Computed values

HSE03 run on HfNb3V2N6 in P3m1, No. 156 finished: DOS near EF (about ±0.4 eV) = 0.230 states/eV per atom
WC run on LaNiAgSi2 in P4/nmm, No. 129, neutral La vacancy, 30-atom supercell finished: DOS near EF (about ±0.4 eV) = 0.457 states/eV per atom
r2SCAN+SOC run on CaPdGa11 in P-1, No. 2, neutral Ga vacancy (7-fold site), 26-atom supercell finished: DOS near EF (about ±0.4 eV) = 0.340 states/eV per atom
r²SCAN run on Bi2Te3-type In2Te3 in R-3m, No. 166 finished: DOS near EF (about ±0.4 eV) = 0.288 states/eV per atom
AM05 run on Au12Cu3Zn in P4/mmm, No. 123, neutral antisite Cu on the Au sublattice (site 5 of 5), 32-atom supercell finished: DOS near EF (about ±0.4 eV) = 0.288 states/eV per atom
GGA-PBEsol run on La2Pt2SbP in P3m1, No. 156, neutral Sb vacancy, 24-atom supercell finished: DOS near EF (about ±0.4 eV) = 0.458 states/eV per atom
GGA-PBEsol run on MoBiO4 in Pnc2, No. 30 finished: DOS near EF (about ±0.4 eV) = 0.348 states/eV per atom, near-EF spin polarization = 38.53 %
GGA-PBEsol run on Mg2YPd4Zn in R-3m, No. 166, neutral antisite Y on the Mg sublattice, 32-atom supercell finished: DOS near EF (about ±0.4 eV) = 0.429 states/eV per atom
r2SCAN+rVV10 run on MoIrCo3Ni3 in P-4m2, No. 115, neutral Mo vacancy, 32-atom supercell finished: DOS near EF (about ±0.4 eV) = 0.966 states/eV per atom, near-EF spin polarization = -23.15 %, total magnetization of the cell = 26.99 μB, max. atomic spin moment ms = 1.950 μB
mBEEF run on HfFeCoGa in F-43m, No. 216 finished: DOS near EF (about ±0.4 eV) = 0.205 states/eV per atom
optPBE-vdW run on ScPt2Ga7 in I4/mmm, No. 139 finished: DOS near EF (about ±0.4 eV) = 0.282 states/eV per atom
vdW-DF-cx run on Sr6Sn2O in P-3m1, No. 164 (remark: doubtful: the average over energy may be far from the value at the Fermi level itself, and can even change the other way) finished: DOS near EF (about ±0.4 eV) = 0.317 states/eV per atom